DFT results

Compound & Space group & Theory & Calculated band gap [eV] \\
\hline
Hf2Ni5N & Pmma, No. 51 & DFT-r2SCAN & 0.0 \\